Compound; Space group; Method; Remark; E_form [eV per atom]
ordered Hf0.5Ti0.5Si2; F222; optB88-vdW; doubtful: it includes the strain energy of another functional's geometry; -0.40
NaAlBr4; Cmmm; PBE+D3(BJ); -; -1.39
Li2PbTa2O7; I4/mmm; DFT-PBE; -; -2.43
CaZnNI; R3m; SevenNet-0 (machine-learned potential); -; -0.59